First-principles data

α-cristobalite SiO2(101) surface with 4.9 single silanols/nm², etch step (*O)3Si(OCH3) + HF(g) + H2O(g) → (*O)3SiF + CH3OH(g) + H2O(g) (HF replacing OCH3, with H2O as the proton's relay), periodic slab with a lateral area of 1.63 nm² by transition-state theory on rev-vdW-DF2//r²SCAN+rVV10 (remark: r2SCAN+rVV10 missed its lab check on barriers) => log10 of the rate constant of crossing the barrier in s⁻¹ (from the adsorbed state, 25 °C) -8.6, log10 of the rate constant of crossing the barrier in s⁻¹ (from the adsorbed state, 250 °C) -0.3, log10 of the rate constant of crossing the barrier in s⁻¹ (from the adsorbed state, 600 °C) 4.0